Calculated properties

Q: What does DD-RSH-CAM give for zinc at an interstitial site in tetragonal lead titanium oxide [P4mm, #99] (remark: a lower state may be missing; this method missed its lab check)?
A: The double donor level (+2/+1) above E_v is 2.70 eV and the double donor level (+2/+1) below E_c is 1.18 eV.